compound; space group; method; result; expt.
Mg₅MnSb₄; #156; r²SCAN+rVV10 and PBEsol+U; "optical permittivity ε_opt 14.7; ionic contribution to the dielectric constant 12.4; refractive index 3.83; birefringence δ 0.261; sub-gap reflectivity R 0.343; electronic dipole polarizability 49.8 Å³ per formula unit"; -
C₁₆H₁₂NiO₁₂; #2; HSE06 hybrid DFT; "optical permittivity ε_opt 3.10; refractive index 1.76; birefringence δ 0.462; sub-gap reflectivity R 0.076; electronic dipole polarizability 35.8 Å³ per formula unit"; -
IrLa₂O₅; #87; r²SCAN and PBEsol+U; "optical permittivity ε_opt 20.3; ionic contribution to the dielectric constant 14.9; refractive index 4.50; birefringence δ 4.026; sub-gap reflectivity R 0.405; electronic dipole polarizability 24.8 Å³ per formula unit"; -
CsS₂Tb; #194; HSE06 hybrid DFT; "optical permittivity ε_opt 4.54; refractive index 2.13; birefringence δ 0.110; sub-gap reflectivity R 0.131; electronic dipole polarizability 14.9 Å³ per formula unit"; -
H₉KNaRe; #62; r2SCAN meta-GGA; "optical permittivity ε_opt 2.87; ionic contribution to the dielectric constant 4.02; refractive index 1.70; birefringence δ 0.009; sub-gap reflectivity R 0.067; electronic dipole polarizability 11.4 Å³ per formula unit"; -
K2NiF4-type rubidium tetrachlorocadmate; -; r²SCAN and r²SCAN+rVV10; "optical permittivity ε_opt 2.67; ionic contribution to the dielectric constant 6.37; refractive index 1.63; birefringence δ 0.022; sub-gap reflectivity R 0.058; electronic dipole polarizability 18.4 Å³ per formula unit"; -
SrCa2WN4; Pbca; HSE06 hybrid DFT; "optical permittivity ε_opt 4.65; refractive index 2.16; birefringence δ 0.040; sub-gap reflectivity R 0.134; electronic dipole polarizability 17.5 Å³ per formula unit"; -
Sr2Al(CO3)F5; P21/c; HSE06 hybrid DFT; "optical permittivity ε_opt 2.25; refractive index 1.50; birefringence δ 0.081; sub-gap reflectivity R 0.040; electronic dipole polarizability 10.8 Å³ per formula unit"; refractive index = 1.527 (stenonite, monoclinic, at 589 nm, single value)